Task: estimate the HSE06 result for a neutral S vacancy (site 2 of 4) in a sheet of Hf4ZrS8Te2 (30-atom cell).
Answer: electron affinity 4.57 eV

Q: What does PBEsol give for a (110)-oriented surface of ordered In₀.₅Ga₀.₅Sb [Pmc2₁, #26] (7.7 Å film)?
A: The electron affinity is 4.00 eV.

Task: estimate the HSE06 result for a (110)-oriented surface of CrCs₄Te₄ [I-42m, #121] (10.6 Å film) (remark: doubtful: the step to a band edge, which was taken from another method's bands, may not hold here).
Answer: electron affinity 2.87 eV

Task: estimate the LDA result for Nb on the Te site (NbTe) in a sheet of S₄TeZr (1 in 6).
Answer: electron affinity 5.42 eV

Task: estimate the r2SCAN+D3(BJ)+SOC result for a (110)-oriented surface of AsHSr [P2₁/m, #11] (12.6 Å film).
Answer: electron affinity 2.62 eV

Q: What does LDA give for the (010) surface of AgGaSTe [Cc] (12.7 Å film)?
A: The electron affinity is 4.40 eV.

Q: What does PBEsol give for a (001)-oriented surface of CsGaHg₂Te₄ [I222, #23] (14.1 Å film)?
A: The electron affinity is 3.95 eV.

Measurements on V2O5 (Pmmn) find an electron affinity of 6.46 eV.
Task: estimate the PBEsol result for a (100)-oriented surface of alpha-vanadium pentoxide [Pmmn, #59] (3.5 Å film).
Answer: electron affinity 5.21 eV

Task: estimate the HSE06@PBE result for a (010)-oriented surface of NbO₅Ta [P2₁/m, #11] (3.8 Å film).
Answer: electron affinity 3.25 eV

Task: estimate the HLE17 result for the (001) surface of CaYAgS3 [P21/m] (8.8 Å film).
Answer: electron affinity 4.53 eV

Task: estimate the PBEsol result for a (100)-oriented surface of ordered CdSn₀.₅Ge₀.₅As₂ [I-4, #82] (6.0 Å film).
Answer: electron affinity 3.91 eV

Q: What does r2SCAN give for a (101)-oriented surface of AgBiOSe [P4/nmm, #129] (7.3 Å film)?
A: The electron affinity is 4.38 eV.

Task: estimate the HSE12 result for a (11-20)-oriented surface of KO₂Sc [P6₃/mmc, #194] (4.8 Å film).
Answer: electron affinity 0.86 eV

Task: estimate the HSE06 result for a (100)-oriented surface of strontium selenite (SrSeO₃) [P2₁/m, #11] (4.2 Å film).
Answer: electron affinity 0.97 eV

Q: What does r2SCAN give for a (101)-oriented surface of Ga₂O₆Sr₃ [I4/mmm, #139] (11.3 Å film)?
A: The electron affinity is 3.08 eV.

Task: estimate the LDA result for the (11-20) surface of Rb2NaAs [P63/mmc] (10.8 Å film).
Answer: electron affinity 2.70 eV

Task: estimate the BEEF-vdW result for a (010)-oriented surface of sodium gallate (NaGaO₂) [Pna2₁, #33] (10.8 Å film).
Answer: electron affinity 3.55 eV

Q: What does HISS give for the (001) surface of KCuS [Pnma] (6.2 Å film)?
A: The electron affinity is 1.13 eV.

Task: estimate the PBEsol result for a (110)-oriented surface of ordered InAs₀.₅Sb₀.₅ [Pmc2₁, #26] (7.7 Å film).
Answer: electron affinity 3.96 eV

Task: estimate the LDA result for a (100)-oriented surface of MgPb₄S₄Se [Imm2, #44] (4.1 Å film).
Answer: electron affinity 3.12 eV

Q: What does vdW-DF give for the (11-20) surface of CdInPSe [R3m] (6.3 Å film)?
A: The electron affinity is 4.18 eV.

Q: What does r2SCAN give for a (100)-oriented surface of EuLiO₂ [Pnma, #62] (16.9 Å film)?
A: The electron affinity is 4.41 eV.

Task: estimate the r2SCAN result for a (110)-oriented surface of ordered AgCl₀.₅Br₀.₅ [I-42d, #122] (8.5 Å film).
Answer: electron affinity 4.69 eV

Task: estimate the HISS+SOC result for the (100) surface of Cs2HfCl4Br2 [C2/m] (19.1 Å film).
Answer: electron affinity 1.82 eV